According to RPBE//r2SCAN+rVV10, the reaction O-Hf(OiPr)3* → O-HfH(OiPr)2* + Me2C=O (β-hydride elimination; following O-H* + Hf(OiPr)4 → O-Hf(OiPr)3* + iPrOH; the grafted Hf is bonded to one O and one OH of the surface) on low-cristobalite SiO2(101) carrying 4.9 single (Q³) SiOH groups per 100 Å² (computational cell spanning 1.63 nm^2) (remark: not checked against measurements) has an activation barrier of 1.81 eV, a reverse barrier (from the adsorbed products) of 0.10 eV and an overall barrier (largest rise from any state to a later one, desorption included) of 1.86 eV.
At the r2SCAN level, Ga_{Si}–B_{C} in 4H-silicon carbide (most stable geometry for each charge state) (remark: not checked against measurements) shows a lowest principal value of the elastic dipole (positive if it expands the crystal) (charge -1, Fermi level at the valence band top) of 5.8 eV, a middle principal value of the elastic dipole (positive if it expands the crystal) (charge -1, Fermi level at the valence band top) of 13.7 eV and a highest principal value of the elastic dipole (positive if it expands the crystal) (charge -1, Fermi level at the valence band top) of 18.3 eV.